formula & symmetry & system & method & remark & result \\
\hline
KGaH$_{4}$ & Pnma & point defect Li$_{\mathrm{i}}$, at the chemical potentials of the host's decomposition phases & r2SCAN with HSE06 band edges & further charges may be stable & formation energy with the Fermi level at midgap 0.20 eV \\
Nb2BN & Cmcm & (001) surface, ending in Nb2BN over Nb2BN & r²SCAN & - & specific surface energy 3.0 J/m² \\
Hf4C3N & R-3m & (0001) surface, ending in half a plane of N over Hf & r²SCAN & - & surface relaxation Δz of the outer N atoms (relative to the slab center, outward positive) -0.34 angstrom \\
Ba$_{2}$LaAg$_{5}$S$_{6}$ & C2/m & point defect Zr$_{\mathrm{La}}$, at the allowed chemical potentials that minimize its formation energy & r2SCAN with HSE06 band edges & further charges may be stable & formation energy with the Fermi level at midgap 0.74 eV \\